Simulation summary

NbPt₈V (Cmmm) by SCAN+rVV10 => density of states within about 0.2 eV of the Fermi level 0.859 states/eV per atom
Cu₃La₆Ni (Amm2) by vdW-DF3-opt2 => density of states within about 0.2 eV of the Fermi level 1.095 states/eV per atom
Cd₅Y (F4̄3m) by r²SCAN+SOC => density of states within about 0.2 eV of the Fermi level 0.447 states/eV per atom
SSeW (C2/m) by r²SCAN+rVV10 => density of states within about 0.2 eV of the Fermi level 0.329 states/eV per atom
AgTaZn (P4/nmm), at the lattice parameters of TaAuAg by DFT (r2SCAN) => density of states within about 0.2 eV of the Fermi level 0.563 states/eV per atom, Drude plasma energy (mean over directions) 4.924 eV, Drude plasma energy (in the basal plane) 5.534 eV, Drude plasma energy (along c) 3.389 eV, resistivity times mean free path, ρλ (mean over directions) 11.87 10⁻¹⁶ Ω m², resistivity times mean free path, ρλ (in the basal plane) 9.641 10⁻¹⁶ Ω m²
Au₃Zn (P6̄m2) by optB88-vdW => density of states within about 0.2 eV of the Fermi level 0.302 states/eV per atom, mean Fermi velocity 10.06 10⁵ m/s, shear modulus (Hill average) 34.19 GPa, Young's modulus (Hill average) 95.53 GPa, elastic constant C11 189.4 GPa, elastic constant C12 142.6 GPa
Al₃Ti₄ (I4/mmm) by DFT (r2SCAN) => density of states within about 0.2 eV of the Fermi level 1.009 states/eV per atom
InTi₂ (P6₃/mmc) by hybrid DFT (HSE06) => density of states within about 0.2 eV of the Fermi level 0.696 states/eV per atom, shear modulus (Hill average) 65.21 GPa, Young's modulus (Hill average) 165.3 GPa, elastic constant C11 217.7 GPa, elastic constant C12 113.6 GPa, elastic constant C13 35.90 GPa
RuB (I41md) by hybrid DFT (HSE06) => density of states within about 0.2 eV of the Fermi level 0.454 states/eV per atom, mean Fermi velocity 3.892 10⁵ m/s
Cu3Au-type HfIr₃, shear strain of +1.5% between the [001] and [110] directions by AM05 => density of states within about 0.2 eV of the Fermi level 0.680 states/eV per atom, mean Fermi velocity 5.098 10⁵ m/s, energy relative to the unstrained cell 2.475 meV/atom, shear stress 3.526 GPa
AuBa₂Cu (R3m), ε_[11̄00] = +2.4%, uniaxial by optB88-vdW => density of states within about 0.2 eV of the Fermi level 0.625 states/eV per atom, mean Fermi velocity 3.675 10⁵ m/s, energy relative to the unstrained cell 2.388 meV/atom, uniaxial stress, positive in tension 0.838 GPa
2H-TaS2 (P63/mmc) by LDA (VWN) => density of states within about 0.2 eV of the Fermi level 0.797 states/eV per atom
MgTi2Rh (P4mm), at 6 GPa by optB86b-vdW => density of states within about 0.2 eV of the Fermi level 0.460 states/eV per atom, mean Fermi velocity 3.617 10⁵ m/s
CuInSn (F4̄3m) by DFT (LDA) => density of states within about 0.2 eV of the Fermi level 0.376 states/eV per atom, mean Fermi velocity 11.68 10⁵ m/s
NiTi₂ (I4/mmm), (001) plane strained biaxially by +1.2% by WC => density of states within about 0.2 eV of the Fermi level 0.759 states/eV per atom, mean Fermi velocity 3.432 10⁵ m/s
AgRhSr₂ (P4/mmm) by DFT (LDA) (remark: doubtful) => density of states within about 0.2 eV of the Fermi level 0.267 states/eV per atom
Ni₂Si₂Ta (I4/mmm), P = 10 GPa by DFT (r2SCAN) => density of states within about 0.2 eV of the Fermi level 0.454 states/eV per atom
MoPt2-type CrNi₂ by DFT (r2SCAN) => density of states within about 0.2 eV of the Fermi level 0.892 states/eV per atom, mean Fermi velocity 2.979 10⁵ m/s
HfPd (P4/nmm) by WC => density of states within about 0.2 eV of the Fermi level 0.860 states/eV per atom
Al₅As₂N₂Sb (R3m) by DFT (PBEsol) (remark: doubtful) => density of states within about 0.2 eV of the Fermi level 0.178 states/eV per atom
HfNSc₂ (Immm), (001) plane strained biaxially by +1.2% by r²SCAN+SOC => density of states within about 0.2 eV of the Fermi level 0.729 states/eV per atom, mean Fermi velocity 2.722 10⁵ m/s
Ge₃Pb₄Si (R3m) by r²SCAN+rVV10+SOC => density of states within about 0.2 eV of the Fermi level 0.372 states/eV per atom
Cu₂GeSe₂Te₂Zn (Fmm2), at the lattice parameters of Cu₂CdGeSe₂Te₂ by optB86b-vdW => density of states within about 0.2 eV of the Fermi level 0.135 states/eV per atom
C15 Cr₂Zr by SG4 => density of states within about 0.2 eV of the Fermi level 0.678 states/eV per atom
AlCu₄Ti (Cmmm) by r²SCAN+SOC => density of states within about 0.2 eV of the Fermi level 0.289 states/eV per atom
ZrAuAl (P63/mmc), +1.5% uniaxial strain along [11-20] by DFT (PBEsol) => density of states within about 0.2 eV of the Fermi level 0.819 states/eV per atom, energy relative to the unstrained cell 1.885 meV/atom, uniaxial stress, positive in tension 2.709 GPa
AgAuCuSbTe₄ (P222) by DFT (PBEsol) => density of states within about 0.2 eV of the Fermi level 0.580 states/eV per atom
Co₃MoRh₃Ti (P4̄m2) by DFT (r2SCAN) => density of states within about 0.2 eV of the Fermi level 0.640 states/eV per atom
LaCuSb (I41md), on the lattice of LaPtSb by MS-PBEl => density of states within about 0.2 eV of the Fermi level 0.645 states/eV per atom
HfIr₂Sc₂ (P3̄m1) by BLYP => density of states within about 0.2 eV of the Fermi level 0.616 states/eV per atom
Ti3C (R-3c) by hybrid DFT (HSE06) => density of states within about 0.2 eV of the Fermi level 0.375 states/eV per atom
Al₃Mo (P4/mmm) by DFT (r2SCAN) (remark: doubtful) => density of states within about 0.2 eV of the Fermi level 0.488 states/eV per atom, mean Fermi velocity 5.614 10⁵ m/s